{"formula": "Cd₄SeS₃", "sg": "P4̄3m", "xc": "DFT (PBEsol)", "birefringence (extraordinary less ordinary index)": 0.000}
{"formula": "B4As3P", "sg": "P-43m", "xc": "DFT (PBEsol)", "birefringence (extraordinary less ordinary index)": 0.000}
{"formula": "CsCl-type caesium auride", "sg": "Pm3̄m", "xc": "DFT (PBEsol)", "birefringence (extraordinary less ordinary index)": 0.000}
{"formula": "TiNiSi", "sg": "F-43m", "xc": "DFT (PBEsol)", "birefringence (extraordinary less ordinary index)": 0.000}
{"formula": "Au3TaS4", "sg": "P-43m", "xc": "DFT (PBEsol)", "birefringence (extraordinary less ordinary index)": 0.000}